DFT results

an O vacancy with added H near the interface of amorphous HfO2 on amorphous Al2O3, 0.1 Å into the amorphous Al2O3 from interface 1; TASK (remark: one site in one model; a metastable level in HSE06; the passivant doesn't stay bonded at the defect; the same calculation in HSE06 missed its lab check); +2/+1 CTL referenced to the VBM of amorphous HfO2: 1.34 eV
V_O with added N near the a-HfO2/a-SiO2 interface, 1.2 Å from interface 1 on the amorphous HfO2 side; HISS (remark: one site in one model; a metastable level in HSE06; includes a wider rearrangement of the stack; an unsure charge correction; the same calculation in HSE06 missed its lab check); +3/+2 CTL referenced to the VBM of amorphous HfO2: 1.75 eV